- NbVO5 (#129), uniaxial strain ε = +1% along [001]: DFT (PBEsol) cell volume per atom 13.4 Å3/atom
- MgPb3Se4 (#215): DFT (r2SCAN) electron effective mass 0.54 m0
- LiSr2CuO4 (#123): hybrid DFT (HSE06) calculated band gap 1.73 eV
- RbKBa2P2 (P-4m2): AM05 formation enthalpy -0.61 eV/atom
- LaRu2FeO6 (#146), under biaxial strain of -1.2% in the (0001) plane: DFT (r2SCAN) magnetization M 0.70 μB/atom
- VNi3AlGa (#99): PET-OMat-S (machine-learned potential) lowest zone-center optical phonon frequency (negative if imaginary) 111.6 cm-1
- Mn2Pd3Ni (#12), uniaxial strain ε = -1.6% along [010]: optPBE-vdW cell volume per atom 14.4 Å3/atom
- Hf4Mo3 (#166), keeping the Nb4Mo3 lattice: DFT (PBEsol) C33 277.9 GPa, C44 55.21 GPa, Hill-averaged Poisson ratio 0.396, polycrystalline longitudinal sound velocity 4.519 km s⁻¹, transverse sound velocity v_t of the polycrystalline aggregate 1.879 km s⁻¹, Debye characteristic temperature from elastic data 249.0 K
- TeSbCl (P3m1): HSE06+D3 calculated band gap 1.64 eV
- Pb2ErNbO6 (Fm-3m): MVS magnetization M 0.30 μB/atom
- Cu6GeO8 (#225), external pressure of 6 GPa: DFT (r2SCAN) cell volume per atom 11.8 Å3/atom
- ZrAuPb (#62): DFT (PBEsol) formation enthalpy -0.26 eV/atom
- PbTaNO2 (#123): LDA (VWN) orientationally averaged effective hole mass (harmonic average) 0.312 m0
- Pt5CuP (#123): DFT (r2SCAN) cell volume per atom 14.9 Å3/atom
- AgCN (R3m), +1% biaxial strain in the (11-20) plane, other dimensions held: HSE06+D3 electron effective mass 0.68 m0
- K2CaMnV2O8 (#164): DFT (r2SCAN) cell volume per atom 13.8 Å3/atom
- InGa6As5Bi2 (#44), under biaxial strain of +1.5% in the (001) plane: DFT (PBEsol) cell volume per atom 26.2 Å3/atom
- CsCl-type lead telluride, external pressure of 4.5 GPa: DFT (r2SCAN) unit cell dimension a 3.873 Å, ρ 9.570 g cm⁻³, mean nearest-neighbour distance 3.354 Å, shortest Te–X distance (X in the first shell) 3.354 Å, longest Te–X distance (X = first-shell neighbor) 3.354 Å, change in cell volume -8.394 %; vs expt.: PbTe (Fm-3m) at ambient pressure: density = 8.16 g/cm³ (300 K)
- Fe3As (#221): DFT (PBEsol) C12 53.89 GPa, C44 41.66 GPa, maximum atom-resolved spin moment 2.129 Bohr magnetons, Hill-averaged Poisson ratio 0.352, polycrystalline longitudinal sound velocity 3.077 km s⁻¹, transverse sound velocity v_t of the polycrystalline aggregate 1.471 km s⁻¹
- In2AlGa5P6As2 (#6): DFT (PBEsol) formation enthalpy -0.32 eV/atom
- UNi2Al3 (#191): MACE-MPA-0 (machine-learned potential) (remark: not the ground state) cell volume per atom 15.6 Å3/atom
- Mg2Zn2SSe3 (#160), keeping the Cd2Zn2SSe3 lattice: MS-PBEl calculated smallest valence-to-conduction band gap at the same k-point 1.936 eV
- RaP2O6 (#162): PET-MAD-S 1.6 (machine-learned potential) (remark: without LO-TO splitting) highest-frequency Γ mode without LO–TO splitting 904 cm-1
- C6ClI2N3O6 (C2): N12 (remark: doubtful) orientationally averaged effective hole mass (harmonic average) 3.136 m0